Computed values

At the PBEsol level, a Cd-on-In substitution (Cd<sub>In</sub>) in Mn<sub>3</sub>Pd<sub>4</sub>In [I4/mmm] (1 in 4) shows a substitution energy of 0.38 eV. According to r2SCAN, a Ta-on-Ni substitution (Ta<sub>Ni</sub>) in wolframite-type nickel molybdate (1 in 4) (remark: not the ground state; doubtful) has a substitution energy of -3.68 eV. At the PET-MAD-S 1.6 (machine-learned potential) level, a Zn substitutional on Ga (site 2 of 2) in InGaAl2Sb4 [Amm2] (1/4 substitution) shows a substitution energy of 0.24 eV. According to HSE06, a Hf-on-Zr substitution (Hf<sub>Zr</sub>) in ZrTi<sub>4</sub>Co [P4/mmm] (1 in 4) has a substitution energy of 0.07 eV. According to r2SCAN, a substitutional Li atom (Li<sub>Ge</sub>) (site 1 of 2) in germanium (Ge) [P4<sub>3</sub>2<sub>1</sub>2] (1 in 48) has a substitution energy of 1.44 eV. According to HSE06, Bi substituting for Sb in NiSnSb [R-3m] (1 in 8) has a substitution energy of 0.21 eV. At the r2SCAN+rVV10 level, Sb substituting for Se in 2H-TaSe2 [P63/mmc] (1 in 16) (remark: doubtful: it includes the strain energy of another functional's geometry) shows a substitution energy of 2.26 eV. At the r2SCAN level, a vanadium-on-Sn substitution (site 2 of 2) in Sn<sub>4</sub>GeSe<sub>10</sub> [P-3m1] (1 in 12) (remark: doubtful: it includes the strain energy of another functional's geometry) shows a substitution energy of -0.62 eV. At the SOGGA level, Si substituting for Ga (next to 4 Cu, 4 Ga and 2 Pd) in Pd2Cu3Ga8 [Cmmm] (1 in 16) (remark: doubtful: it includes the strain energy of another functional's geometry) shows a substitution energy of 0.14 eV. At the PBEsol level, an Ag-on-Au substitution (Ag<sub>Au</sub>) (next to 4 Al and 9 Au) in Au<sub>7</sub>Al<sub>5</sub> [C2/m] (1 in 21) shows a substitution energy of 0.15 eV. According to r2SCAN+D4+SOC, a P-on-Te substitution (P<sub>Te</sub>) (next to 1 Al) in LaAlTe<sub>2</sub> [Pm] (1 in 12) has a substitution energy of 0.83 eV. At the r2SCAN level, a La-on-Sc substitution (La<sub>Sc</sub>) in scandium aluminate perovskite [Pnma] (1 in 8) (remark: doubtful) shows a substitution energy of 1.38 eV.